{"compound": "diamond cubic Si", "space_group": "Fd-3m", "system": "Au on Si's site next to S on Si's site, net spin 1 μB at charge 0 and 0 μB at charge -1", "method": "HSE06", "remark": "such barriers missed their lab check, and real ones can be far lower", "ΔEb for electron capture, q = 0 (classical, from potential energy curves along the configuration coordinate) [eV]": 0.00, "non-radiative electron-capture barrier by Marcus theory, starting from charge state 0 [eV]": 0.00, "Marcus barrier for hole capture in charge state -1 [eV]": 1.28}
{"compound": "hexagonal La2O3", "space_group": "P-3m1", "system": "Sb on La's site, net spin 1 μB at charge -1 and 0 μB at charge -2, in a metastable form at charge -2", "method": "DD-r2SCAN", "remark": "one charge is never the lowest (negative U); such barriers missed their lab check, and real ones can be far lower", "ΔEb for electron capture, q = -1 (classical, from potential energy curves along the configuration coordinate) [eV]": 0.03, "non-radiative electron-capture barrier by Marcus theory, starting from charge state -1 [eV]": 0.05}
{"compound": "alpha-GaN", "system": "In atom occupying a Ga lattice site next to a Ga vacancy defect, M_tot = 2 μ_B at q = -1, M_tot = 1 μ_B at q = -2, metastable state at q = -2", "method": "r²SCAN", "remark": "from an extrapolated curve; such barriers missed their lab check, and real ones can be far lower", "classical hole capture barrier at charge -2 from the configuration coordinate diagram [eV]": 1.05}
{"compound": "zircon (ZrSiO4)", "system": "Al atom occupying a Si lattice site, spin magnetic moments of 2 and 1 μB in charge states +1 and 0, respectively", "method": "HISS", "remark": "the same atoms are lower as another defect; from an extrapolated curve; such barriers missed their lab check, and real ones can be far lower", "classical hole capture barrier at charge 0 from the configuration coordinate diagram [eV]": 0.07, "Marcus barrier for hole capture in charge state 0 [eV]": 0.07}
{"compound": "β-Si3N4", "space_group": "P63/m", "system": "B on Si's site next to C on Si's site, net spin 2 μB at charge +1 and 1 μB at charge 0, in a metastable form at charge 0", "method": "HISS", "remark": "from an extrapolated curve; such barriers missed their lab check, and real ones can be far lower", "classical hole capture barrier at charge 0 from the configuration coordinate diagram [eV]": 0.01}
{"compound": "Ge-I", "system": "substitutional Bi atom next to a substitutional S atom, spin magnetic moments of 1 and 0 μB in charge states 0 and -1, respectively", "method": "HISS", "remark": "it has rearranged away from the named sites; one charge is never the lowest (negative U); such barriers missed their lab check, and real ones can be far lower", "ΔEb for electron capture, q = 0 (classical, from potential energy curves along the configuration coordinate) [eV]": 0.04}
{"compound": "β-Ga2O3", "space_group": "#12", "system": "Ca atom occupying a Ga lattice site, 6-coordinate Ga site, mean Ga–O bond length 2.00 Å, spin-only moments 2 μB (charge +1) and 1 μB (charge 0), charge 0 in a higher-lying local minimum", "method": "HISS", "remark": "from an extrapolated curve; such barriers missed their lab check, and real ones can be far lower", "ΔEb for electron capture, q = +1 (classical, from potential energy curves along the configuration coordinate) [eV]": 1.23}
{"compound": "rock-salt MgO", "system": "Pd atom occupying a Mg lattice site, spin magnetic moments of 2 and 1 μB in charge states 0 and -1, respectively", "method": "DD-r2SCAN", "remark": "from an extrapolated curve; such barriers missed their lab check, and real ones can be far lower", "ΔEb for electron capture, q = 0 (classical, from potential energy curves along the configuration coordinate) [eV]": 0.54}
{"compound": "sinoite (Si2N2O)", "system": "Ge atom occupying a Si lattice site, spin magnetic moments of 1 and 0 μB in charge states -1 and -2, respectively", "method": "HSE06", "remark": "one charge is never the lowest (negative U); it has rearranged away from the named sites; the same atoms are lower as another defect; one vibration describes it poorly; such barriers missed their lab check, and real ones can be far lower", "ΔEb for electron capture, q = -1 (classical, from potential energy curves along the configuration coordinate) [eV]": 0.12, "non-radiative electron-capture barrier by Marcus theory, starting from charge state -1 [eV]": 0.03, "Marcus barrier for hole capture in charge state -2 [eV]": 0.94}
{"compound": "HfZrO4", "space_group": "Pc", "system": "C on O's site next to interstitial H, on the O site with 2 Hf + 1 Zr neighbours at a mean 2.11 Å, net spin 1 μB at charge +2 and 0 μB at charge +1, in a metastable form at charge +1", "method": "DD-r2SCAN", "remark": "it has rearranged away from the named sites; one charge is never the lowest (negative U); such barriers missed their lab check, and real ones can be far lower", "ΔEb for electron capture, q = +2 (classical, from potential energy curves along the configuration coordinate) [eV]": 1.57, "non-radiative electron-capture barrier by Marcus theory, starting from charge state +2 [eV]": 1.31}
{"compound": "zinc-blende GaAs", "space_group": "F-43m", "system": "Si on As's site next to a vacancy of Ga, net spin 1 μB at charge -1 and 0 μB at charge -2", "method": "r²SCAN", "remark": "one charge is never the lowest (negative U); depends on the cell's size; from an extrapolated curve; such barriers missed their lab check, and real ones can be far lower", "classical hole capture barrier at charge -2 from the configuration coordinate diagram [eV]": 0.39}
{"compound": "rutile (TiO2)", "system": "Ir atom occupying a Ti lattice site, spin magnetic moments of 1 and 0 μB in charge states 0 and -1, respectively", "method": "DD-r2SCAN", "remark": "depends on the cell's size; the host also self-traps holes; such barriers missed their lab check, and real ones can be far lower", "classical hole capture barrier at charge -1 from the configuration coordinate diagram [eV]": 0.72, "Marcus barrier for hole capture in charge state -1 [eV]": 0.67}
{"compound": "cubic diamond (C)", "system": "Si-vacancy complex, spin magnetic moments of 1 and 2 μB in charge states +1 and 0, respectively", "method": "HSE06", "remark": "from an extrapolated curve; such barriers missed their lab check, and real ones can be far lower", "classical hole capture barrier at charge 0 from the configuration coordinate diagram [eV]": 0.00}
{"compound": "4H-SiC", "space_group": "P63mc", "system": "As on Si's site next to Cl on C's site, on the hexagonal site of C and the hexagonal site of Si, net spin 0 μB at charge +2 and 1 μB at charge +1, in a metastable form at charge +2", "method": "HSE06", "remark": "depends on the cell's size; from an extrapolated curve; such barriers missed their lab check, and real ones can be far lower", "classical hole capture barrier at charge +1 from the configuration coordinate diagram [eV]": 1.28}
{"compound": "α-quartz SiO2", "system": "interstitial F, M_tot = 0 μ_B at q = +1, M_tot = 1 μ_B at q = 0, metastable state at q = +1", "method": "HISS", "remark": "the same atoms are lower as another defect; one vibration describes it poorly; from an extrapolated curve; such barriers missed their lab check, and real ones can be far lower", "ΔEb for electron capture, q = +1 (classical, from potential energy curves along the configuration coordinate) [eV]": 0.15, "non-radiative electron-capture barrier by Marcus theory, starting from charge state +1 [eV]": 0.33, "Marcus barrier for hole capture in charge state 0 [eV]": 0.75}
{"compound": "baddeleyite (ZrO2)", "system": "Au atom occupying a Zr lattice site, M_tot = 1 μ_B at q = -2, M_tot = 0 μ_B at q = -3, metastable state at q = -3", "method": "DD-r2SCAN", "remark": "such barriers missed their lab check, and real ones can be far lower", "ΔEb for electron capture, q = -2 (classical, from potential energy curves along the configuration coordinate) [eV]": 0.12, "non-radiative electron-capture barrier by Marcus theory, starting from charge state -2 [eV]": 0.04}